DFT results

We ran PET-OMat-S (machine-learned potential) on Sc3CoAg2 [Cmmm] and found that its bulk modulus B0 is 85 GPa.

We ran DFT (r2SCAN) on NbNi₂ [No. 194] (-1% equibiaxial strain in (0001)) and found that its volume per atom is 13 Å³ per atom.

We ran DFT (r2SCAN) on Ge₂Bi₂S₅ [No. 8] and found that its average electron effective mass is 0.33 m₀.

When Pb₃CdSe₂Te₂ [No. 166] (-1.5% equibiaxial strain in (112̄0)) is calculated with DFT (r2SCAN), the unit-cell parameter c is 42.55 angstrom, the mass per unit volume is 7.971 g/cm³, the average nearest-neighbor distance is 3.026 angstrom, the smallest first-neighbour distance of lead is 3.081 angstrom, the first-shell Pb bond distance (max.) is 3.227 angstrom and the out-of-plane strain normal to (112̄0) is 1.792 %.

When RbSiTe₂ [No. 140] is calculated with optB86b-vdW, the density of states within about 0.2 eV of the Fermi energy is 0.308 states/eV per atom.

When Au₃TaSe₄ [No. 46] is calculated with DFT-PBEsol, the volume per atom is 23 Å³ per atom.

We ran AM05 on MnTi₂Se₄ [No. 12] (spiral order, spins rotating in 120° steps) and found that its theoretical band gap Eg is 0.0 eV.

When RbLiWO₄ [No. 173] (constrained to the RbLiCrO₄ lattice) is calculated with PET-OMat-S (machine-learned potential), the bulk modulus B0 is 42 GPa.

When Na₂SiSe₃ [No. 36] is calculated with B1WC, the theoretical Eg (direct) is 3.426 eV.

When Pd₃Al [No. 65] is calculated with DFT-PBEsol, the density of states within about 0.2 eV of the Fermi energy is 0.533 states/eV per atom.

When Cd₂Sn₂STe₃ [No. 123] is calculated with DFT-PBEsol, the E_f is -0.3 eV per atom.

When CuSnCl3 [Pm] is calculated with DFT (r2SCAN), the theoretical Eg (direct) is 2.171 eV.

When niobium gallium carbide [No. 166] is calculated with SevenNet-0 (machine-learned potential), the E_f is -0.6 eV per atom.

When Cd₂Mg₃S₃Se₂ [No. 44] is calculated with PET-MAD-S 1.6+D3(BJ) (machine-learned potential), the volume per atom is 25 Å³ per atom.

When ZrSnPt₃Se₁₀ [No. 156] (+1.6% equibiaxial strain in (0001), other strain components zero) is calculated with rVV10, the density of states within about 0.4 eV of the Fermi energy is 0.245 states/eV per atom, the total energy per atom referenced to zero strain is 6.229 meV/atom and the average in-plane stress (tensile positive) is 2.531 GPa.

When Sr3Mg2Ag2Bi4 [P-3m1] (+2.4% biaxial strain in the (0001) plane) is calculated with hybrid DFT (HSE06), the theoretical band gap Eg is 0.0 eV.

We ran DFT-PBEsol on Cu₄Cd₂Ge₂SeSTe₆ [No. 8] (+1.5% equibiaxial strain in (001)) and found that its total energy per atom referenced to zero strain is 3.281 meV/atom and its average in-plane stress (tensile positive) is 1.395 GPa.

When Ir8FeCo [Cmmm] is calculated with OFR2, the magnetic moment is 0.4 Bohr magnetons per atom.

When BaRhIrSn₂ [No. 119] (+2.4% equibiaxial strain in (100)) is calculated with PET-OMAD-S (machine-learned potential), the volume per atom is 24 Å³ per atom.

When Ba₂Al₃GaSe₈ [No. 6] is calculated with rSCAN, the theoretical Eg (direct) is 3.172 eV.

We ran MACE-MPA-0+D3(BJ) (machine-learned potential) on S₂As₂O₉ [No. 14] (under an applied pressure of 0.5 GPa) and found that its lowest zone-center optical phonon frequency (negative if imaginary) is 30.71 1/cm.

When Mg₂Cd₃S₃Se₂ [No. 160] is calculated with hybrid DFT (HSE06), the theoretical Eg (direct) is 1.954 eV.

When Au₄Ga₃Bi₃ [No. 156] (-1% equibiaxial strain in (0001)) is calculated with DFT (r2SCAN), the volume per atom is 23 Å³ per atom.

We ran DFT (r2SCAN) on Cd₂Hg₂ZnSe₃S₂ [No. 8] (-1% equibiaxial strain in (100)) and found that its total energy per atom referenced to zero strain is 1.368 meV/atom and its average in-plane stress (tensile positive) is -0.770 GPa.

We ran PET-OMat-S (machine-learned potential) on RhPt₅ [No. 65] (constrained to the RhRu₅ lattice) and found that its VRH shear modulus G is 101.6 GPa, its E_Hill is 281.3 GPa, its polycrystalline Poisson's ratio ν (Hill average) is 0.385, its polycrystalline longitudinal sound velocity is 5.012 km s⁻¹, its aggregate shear-wave velocity VS is 2.170 km s⁻¹ and its elastic Debye temperature θD is 304.0 K.

We ran vdW-DF-cx on Pt₂Pd₃Ni₃ [No. 47] (constrained to the Fe₂Pd₃Ni₃ lattice) and found that its magnetic moment is 0.4 Bohr magnetons per atom.

When Rh₅Co₇ [No. 156] is calculated with PBEsol+SOC, the density of states within about 0.4 eV of the Fermi energy is 1.229 states/eV per atom, the maximum atom-resolved spin moment is 1.862 Bohr magnetons and the maximum magnitude of the site-projected orbital moment is 0.091 Bohr magnetons.

We ran HSE03 on Mg₆RuS₆O₂ [No. 139] (remark: doubtful: differences from other cells or methods may come from unequal k-meshes, smearings or other settings) and found that its maximum atom-resolved spin moment is 1.329 Bohr magnetons.

We ran PET-OMat-S (machine-learned potential) on ZrMoN2 [P3m1] and found that its bulk modulus B0 is 264 GPa.

We ran PET-OMat-S (machine-learned potential) on MgCoCl₃I [No. 1] and found that its volume per atom is 34 Å³ per atom.

When PbNi₂F₆ [No. 162] is calculated with DFT (r2SCAN) (remark: doubtful), the average electron effective mass is 2.33 m₀.

We ran hybrid DFT (HSE06) on MgSc₂SiS₆ [No. 148] and found that its C33 is 135.6 GPa, its C44 is 34.18 GPa, its polycrystalline Poisson's ratio ν (Hill average) is 0.285, its polycrystalline longitudinal sound velocity is 6.435 km s⁻¹, its aggregate shear-wave velocity VS is 3.529 km s⁻¹ and its elastic Debye temperature θD is 435.7 K.